Q: What does PBE give for orthorhombic Sn2Ni3(001) (12.3 Å thin film)?
A: The mean distance to the nearest neighbour is 2.541 Å, the distance between the film's outermost nuclei is 10.77 Å and the shortest distance between two atoms is 2.441 Å.